1. tetragonal WVCa2O6 [No. 87]: r2SCAN+U calcium electric field gradient (Vzz) -4.14 ×10²¹ V/m², η of the EFG at Ca 0.02, absolute value of eQV_zz/h at the calcium nucleus 4.08 MHz, highest pure quadrupole resonance frequency of calcium 0.874 MHz, vanadium electric field gradient (Vzz) -6.94 ×10²¹ V/m², η of the EFG at V 0.08
2. Sc2Ga2Al [P4/mbm]: r2SCAN CIELAB lightness 76, CIE a* 1, colour coordinate b* 1, chroma (C*ab) 1